HSE06 on r2SCAN geometries run on amorphous Ga-Zn-O with Ga:Zn = 1:1, O atom (neighbours Ga at 1.80 Å (which has 4 O), Ga at 1.81 Å (3 O); 3.43 Å from the defect) at an O vacancy holding one H (charge 0; as H on metal; the missing O was bonded to 1 Ga and 3 Zn; nearest metals Zn at 1.7 Å, Zn at 2.0 Å, Ga at 2.2 Å, Zn at 2.7 Å and Ga at 3.3 Å) (remark: a learned potential made the glass; this form is never the stable one in HSE06) finished: spin-up minus spin-down s-electron count in the atomic PAW sphere = 0.004 electrons, p-orbital spin population in the atom's PAW sphere = 0.095 electrons
ωB97M-V/SMD//B3LYP-D4 run on Ge(GeH3)(OH)2-GeH3 + H3PO4 reaction in water (Ge-Ge cleavage, Ge cluster model), 3 further explicit waters, etchant at 1 mol/L, associative path (remark: this method missed its lab check) finished: electronic complexation energy (reactant complex minus separated reactants) = -58.5 kJ mol⁻¹, electronic energy ΔE of transition state 1 (hydrogen transfer and Ge–O bond formation) referenced to the free reactants = 55.3 kJ mol⁻¹, electronic energy of formation of the first intermediate (adduct) from the isolated reactants = 37.8 kJ mol⁻¹, electronic energy of the second transition state (Ge–Ge bond breaking) with respect to the isolated reactants = 72.6 kJ mol⁻¹, electronic energy change from the isolated reactants to the second intermediate (bond cleaved, center bearing a new group) = 65.4 kJ mol⁻¹, ΔE(TS3) vs. separated reactants (2 H transfers) = 66.4 kJ mol⁻¹
harmonic transition-state theory on optB88-vdW//rev-vdW-DF2 run on reaction Cu(hfac)(vtms)* → Cu(vtms)* + hfac* on Al-terminated θ-CuAl2(001) precovered with 15.9 Al per nm², 1.83 nm² cell, hfac: hexafluoroacetylacetonate, vtms: vinyltrimethylsilane, SiC5H12 (remark: the same calculation in rev-vdW-DF2 missed its lab check on clean surfaces' barriers; the surface itself rearranges; a bond is so stretched that an adsorbate may be little more than its pieces; an adsorbed state may be short-lived; it may split as it lands; the saddle has no imaginary mode on a rigid slab; may be too fast, as any rise to the separated fragments isn't counted) finished: 200 °C forward rate constant, log10(k/s⁻¹) = 11.8, 300 °C forward rate constant, log10(k/s⁻¹) = 11.9, 400 °C forward rate constant, log10(k/s⁻¹) = 12.0
rev-vdW-DF2 run on Ru(cyclo[CH2CHCHCHCHCH])(CO)3 on Ru(0001) (remark: this method missed its lab check; some starts fell apart, so it may be short-lived) finished: formation energy (reference phases: Ru(s), CH4(g), H2O(g), H2(g)) = 8.57 eV
ωB97X-D3(BJ) run on gas-phase reaction MoOCl4 + Si(NH2)(OSiH3)3 → MoO(NH2)Cl3 + SiCl(OSiH3)3, second reactant: a molecular model of an amino group on oxide; surface modeled: silicon oxynitride finished: length of the first reactant's molybdenum–chlorine bond undergoing reaction = 2.27 Å, Mayer bond order of the reacting Mo-Cl bond in the first reactant = 1.09, Hirshfeld charge q_Mo in reactant 1 = 0.82 e, second reactant's reacting Si–N bond length = 1.70 Å, Mayer bond order (MBO) of the reactive Si–N bond in the second reactant = 1.31, Hirshfeld stockholder charge on the Si atom where the second reactant reacts = 0.58 e
B2GP-PLYP-D3(BJ)//ωB97X-D3(BJ) run on gas-phase DEA channel W(C2H4)(CO)5 + e⁻ → W(C2H4)(CO)4⁻ + CO (remark: not checked against measurements) finished: thermodynamic energy threshold E_thr at 0 K = -0.02 eV
r2SCAN+rVV10 run on initially unpassivated nickel (100) surface with hydrogen adsorbed to an areal density of 25.0 atoms/nm², reaction H(g) → H(surface), 0.96 nm² cell (remark: this method missed its lab check; a rebuilt layer, which a real surface needn't reach; its electronic state is in doubt) finished: mean differential reaction energy over the range from zero to this coverage = -2.73 eV
r2SCAN-D4//ωB97X-D3(BJ) run on gas-phase ligand exchange Nb((CH3)3CN)(N(CH3)2)3 + AlH3 → NbH((CH3)3CN)(N(CH3)2)2 + AlH2(N(CH3)2) (remark: not checked against measurements) finished: H(products) − H(reactants) at 298 K = -11.3 kJ mol⁻¹